First-principles data

rev-vdW-DF2//r2SCAN+rVV10 run on Si0.5Ge0.5(100)-(2×1), with one H on each dimer atom, etch step (*Si)GeF3 + HF(g) + H2O(g) → *SiH + GeF4(g) + H2O(g) (HF breaking the last Ge-Si back bond, with H2O as the proton's relay; once the site has reacted with 2 HF), at a site where one Ge atom starts bonded to F at 1.72, F at 1.74, F at 1.74, Si at 2.39 Å, 1.22 nm² cell (remark: r2SCAN+rVV10 missed its lab check on barriers; one random arrangement of the alloy) finished: forward activation barrier starting from the adsorbed reactant = 2.02 eV, relative energy of the transition state, with the separated reactants as zero = 1.20 eV, reverse barrier from the adsorbed products = 0.83 eV
ωB97M-V//r2SCAN+rVV10 run on (0001)-oriented α-Al2O3 with a hydroxylated surface, 15.3 bridge-bonded OH per nm², reaction O-SiMe3* + AlMe3 → O-AlMe2* + SiMe4 (inhibitor's displacement; following O-H* + SiMe3(NMe2) → O-SiMe3* + HNMe2; the grafted Si is bonded to one O of the surface), periodic surface cell, 1.37 nm² (remark: not checked against measurements; a higher saddle may lie on the way; other bonds change too) finished: surface reaction barrier from the adsorbed reactant, E_act = 2.23 eV, ΔE‡ measured from the infinitely separated reactants = 1.56 eV, reverse barrier from the adsorbed products = 3.11 eV, max(E_j − E_i) over all states i and later states j of the reaction path, including the desorbed state = 2.23 eV
rev-vdW-DF2//r2SCAN+rVV10 run on W(110) whose terrace holds 3.5 F atoms per nm², etch step *WO + *F → WOF(g) (the W is an adatom, and takes F from the terrace), 1.13 nm^2 surface supercell (remark: not checked against measurements; a higher saddle may lie on the way; the saddle may be that of another motion) finished: E_act = 0.38 eV, reverse barrier from the adsorbed products = 1.17 eV
rev-vdW-DF2//r2SCAN+rVV10 run on silicon (100)-(2×1) surface, dimer dangling bonds each saturated by one H, reaction Si-H* + HfCl4 → Si-HfCl3* + HCl (ligand exchange on a hydrogen-ended surface), periodic surface cell, 1.18 nm² (remark: not checked against measurements) finished: surface reaction barrier from the adsorbed reactant, E_act = 1.64 eV, ΔE‡ measured from the infinitely separated reactants = 1.22 eV, reverse barrier from the adsorbed products = 0.21 eV, max(E_j − E_i) over all states i and later states j of the reaction path, including the desorbed state = 1.77 eV
HSE06-D3(BJ)//r2SCAN+rVV10 with a ωB97M-V cluster correction run on (101) surface of α-cristobalite SiO2 at a coverage of 4.9 NH2 nm⁻², reaction N-H* + AlMe3 → N-AlMe2* + CH4 (first ligand exchange), slab area 1.63 nm² per cell (remark: r2SCAN+rVV10 missed its lab check on barriers; the surface is metastable, as it has a lower form) finished: E(TS) − E(adsorbed reactants) = 1.40 eV, energy of the activated complex with the isolated reactants taken as zero = -0.14 eV, reverse barrier from the adsorbed products = 1.59 eV
r2SCAN+rVV10 run on defective α-AlF3(01-12) surface with one AlF3 added as an ad-unit, ligand transfer F* + AlCl(CH3)2 → CH3* + AlFCl(CH3), which hands CH3 to the added Al atom (originally bonded to 5 F), 1.92 nm^2 surface supercell (remark: this method missed its lab check on barriers; a higher saddle may lie on the way; the barrier may be largely the molecule's release from another site) finished: forward activation barrier starting from the adsorbed reactant = 1.92 eV, relative energy of the transition state, with the separated reactants as zero = -0.35 eV, reverse barrier from the adsorbed products = 0.12 eV, largest cumulative energy rise from any state to a later one on the reaction and desorption pathway = 2.12 eV
r2SCAN+rVV10 run on β-phase Si3N4(0001) covered by 6.0 OH and 6.0 NH per nm², reaction O-H* + Ru(acac)3 → O-Ru(acac)2* + Hacac (Ru(acac)3 = tris(acetylacetonato)ruthenium), simulation cell cross-section 1.50 nm² (remark: this method missed its lab check on barriers; a lower, reacted state exists; the saddle covers only part of the step; the slab has a lower form) finished: E_TS − E_IS, with the adsorbed state as initial state (IS) = 1.03 eV
HSE06-D3(BJ)//r2SCAN+rVV10 run on amorphous Ta2O5 with 4.7 OH/nm², reaction C5H7O2* + H2 → Hacac + H* at a full inhibitor layer of acetylacetone (enol) (bound by Hacac + OH* → C5H7O2* + H2O; 3.1 per nm²), simulation cell cross-section 1.27 nm² (remark: r2SCAN+rVV10 missed its lab check on layers' densities and losses; one patch of a glass that a learned potential made; the slab has a lower form) finished: E_TS − E_IS, with the adsorbed state as initial state (IS) = 1.10 eV, transition-state level, with the zero of energy at the separated reactants = 0.99 eV, reaction energy before product desorption, relative to the separated reactants = 0.94 eV, E(separated products) − E(separated reactants) = 2.02 eV, gaseous product desorption energy = 1.08 eV